DFT results

formula  symmetry  case  theory  remark  highest Γ-point phonon frequency [cm^-1]
CrRh$_4$  I4/m, no. 87  +0.5% uniaxial strain along [100]  SevenNet-0 (machine-learned potential)  without LO-TO splitting  201
Ru2PdSi2  P4/mbm  -  DFT-PBEsol  without LO-TO splitting  459
ordered Ga$_{0.4}$Al$_{0.6}$Sb  Imm2, no. 44  -  DFT-r2SCAN  without LO-TO splitting  324
NiZnSi  Pmmm, no. 47  -  SevenNet-0 (machine-learned potential)  without LO-TO splitting  398